First-principles data

compound  space group  method  formation energy [eV/atom]  lab value
NbCs$_{3}$Se$_{4}$  Pnma  DFT-HSE06  -1.3  -
Ti$_{4}$Ge$_{4}$BiSb$_{3}$  P4/nmm  DFT-r2SCAN  -0.4  -
Ni$_{2}$B  Fddd  DFT-r2SCAN  -0.3  Ni2B (tetragonal, I4/mcm): formation enthalpy = -0.22 eV/atom (298 K)
URb$_{2}$O$_{4}$  I4/mmm  DFT-r2SCAN  -2.8  formation enthalpy = -452 kcal/mol (298 K, solution-reaction calorimetry)
KNa7Pt8As8S16  P1  r2SCAN+rVV10  -0.8  -
6H-perovskite Ir$_{2}$CaBa$_{3}$O$_{9}$  P6$_{3}$/mmc  DFT-r2SCAN  -2.2  -
NiCu$_{12}$Ca$_{3}$O$_{16}$  Fmm2  DFT-r2SCAN  -1.2  -
CaN$_{2}$  I4/mmm  DFT-r2SCAN  -0.6  -